DFT results

Within revPBE+D3(BJ), Ga in Cmce (+1% uniaxial strain along [100], other dimensions held) (remark: doubtful) is found to have an energy relative to the unstrained cell of 0.381 meV/atom.
Within PBE+D3(BJ), zinc silicon nitride in No. 156 (+1% biaxial strain in the (10-10) plane) is found to have an energy relative to the unstrained cell of 2.421 meV/atom and a mean in-plane stress, positive in tension of 3.573 GPa.
Within PET-OMAD-S (machine-learned potential), CdAs2O6 in P-31m (+1.5% uniaxial strain along [0001]) is found to have an energy relative to the unstrained cell of 1.037 meV/atom and a uniaxial stress, positive in tension of 1.956 GPa.
rhombohedral Sb in R-3m (-0.75% biaxial strain in the (10-10) plane) was studied in DFT (PBEsol), where its energy relative to the unstrained cell equals 0.732 meV/atom and its mean in-plane stress, positive in tension equals -0.495 GPa.
lithium zirconium nitride in No. 164 (+1.6% biaxial strain in the (0001) plane) was studied in MACE-MPA-0 (machine-learned potential), where its energy relative to the unstrained cell equals 6.000 meV/atom and its mean in-plane stress, positive in tension equals 5.645 GPa.
Within rev-vdW-DF2, lithium zinc phosphide in No. 216 (-1.5% uniaxial strain along [001], other dimensions held) is found to have an energy relative to the unstrained cell of 1.402 meV/atom and a uniaxial stress, positive in tension of -1.919 GPa.
tetragonal platinum(II) sulfide (-4.5% biaxial strain in the (001) plane) was studied in r2SCAN+rVV10, where its energy relative to the unstrained cell equals 41.59 meV/atom and its mean in-plane stress, positive in tension equals -8.121 GPa.
breithauptite (nickel antimonide) in No. 194 (+3% uniaxial strain along [0001]) was studied in SevenNet-l3i5 (machine-learned potential), where its energy relative to the unstrained cell equals 5.284 meV/atom and its uniaxial stress, positive in tension equals 3.138 GPa.
zincblende cadmium telluride (+2.4% uniaxial strain along [110]) was studied in PBE+D4, where its energy relative to the unstrained cell equals 2.002 meV/atom and its uniaxial stress, positive in tension equals 0.821 GPa.
InAl2N3 in No. 119 (-1.5% biaxial strain in the (001) plane) was studied in DFT (PBEsol), where its energy relative to the unstrained cell equals 3.712 meV/atom and its mean in-plane stress, positive in tension equals -3.342 GPa.
MgCdS2 in P3m1 (+3% uniaxial strain along [0001]) was studied in RPBE, where its energy relative to the unstrained cell equals 4.332 meV/atom and its uniaxial stress, positive in tension equals 1.884 GPa.
Within Tersoff (force field), wurtzite GaN in P63mc (-2% biaxial strain in the (0001) plane) is found to have an energy relative to the unstrained cell of 12.35 meV/atom and a mean in-plane stress, positive in tension of -8.880 GPa.